{"formula": "w-aluminium nitride", "case": "pair made of a S-on-N substitution and a Ti-on-Al substitution, charge +1, spin 1/2, about Cs symmetry, nucleus: N with 3 Al at 1.88 to 1.91 Å and 1 Ti at 1.91 Å, 1.91 Å from the atom with the most spin", "xc": "hybrid DFT (HSE06)", "principal ¹⁴N hyperfine value (smallest in size) [MHz]": -2.41, "principal ¹⁴N hyperfine value (middle in size) [MHz]": -3.08, "principal ¹⁴N hyperfine value (largest in size) [MHz]": -3.31, "core-polarization part of the isotropic ¹⁴N hyperfine coupling [MHz]": 1.33}
{"formula": "BN", "sg": "F-43m", "case": "C on B's site next to Mg on B's site, charge +1, spin 1/2, about Cs symmetry, nucleus: N with 4 B at 1.56 to 1.57 Å, 2.33 Å from the atom with the most spin, mean of 2 alike", "xc": "hybrid DFT (HSE06)", "principal ¹⁴N hyperfine value (smallest in size) [MHz]": 0.58, "principal ¹⁴N hyperfine value (middle in size) [MHz]": 0.65, "principal ¹⁴N hyperfine value (largest in size) [MHz]": 14.6, "core-polarization part of the isotropic ¹⁴N hyperfine coupling [MHz]": -4.52}
{"formula": "β-Si3N4", "sg": "P63/m", "case": "Hg on Si's site, charge -3, spin 1/2, about Cs symmetry, nucleus: N with 3 Si at 1.72 to 1.77 Å, 3.09 Å from the atom with the most spin, mean of 2 alike", "xc": "hybrid DFT (HSE06)", "remark": "this charge is never the stable one", "principal ¹⁴N hyperfine value (smallest in size) [MHz]": 1.77, "principal ¹⁴N hyperfine value (middle in size) [MHz]": 1.84, "principal ¹⁴N hyperfine value (largest in size) [MHz]": 4.43, "core-polarization part of the isotropic ¹⁴N hyperfine coupling [MHz]": -0.71}
{"formula": "wurtzite GaN", "sg": "P63mc", "case": "Zn on Ga's site next to a vacancy of N, charge +1, spin 1/2, about Cs symmetry, nucleus: N with 4 Ga at 1.90 to 1.98 Å, 1.9 Å from the atom with the most spin, mean of 2 alike", "xc": "hybrid DFT (HSE06)", "remark": "this charge is never the stable one", "principal ¹⁴N hyperfine value (smallest in size) [MHz]": 4.22, "principal ¹⁴N hyperfine value (middle in size) [MHz]": 4.24, "principal ¹⁴N hyperfine value (largest in size) [MHz]": 9.33, "core-polarization part of the isotropic ¹⁴N hyperfine coupling [MHz]": -1.55}